Computed values

r²SCAN+rVV10 predicts that a surface Al atom (bonded to 4 O; 3.0 Å below the adsorbate-free surface's top heavy atom) beside reacted Zr(NEtMe)4 (turned into C12H33N4Zr (with H from the slab, on O)) on amorphous Al2O3 with 7.2 OH per nm² (coverage 0.45 per nm²) (remark: one small patch, and a learned potential made the glass; the surface is metastable, as it has a lower form; other products may be lower) has a minimum Al–O bond length of 1.74 Å and a distance from Al to its farthest bonded O neighbor of 1.81 Å.